Computed values

SrC₂ (strontium acetylide) (C2/c, No. 15) (constrained to the CaC₂ lattice) was studied in PET-OMAD-S+D3(BJ) (machine-learned potential), where its lowest optical phonon frequency at Γ (imaginary shown as negative) equals 100.1 cm⁻¹.
RuFe (P4/mmm, No. 123) (ε = +1% along [100], all other strain components zero) was studied in DFT (PBE) (remark: doubtful), where its lowest optical phonon frequency at Γ (imaginary shown as negative) equals 94.23 cm⁻¹.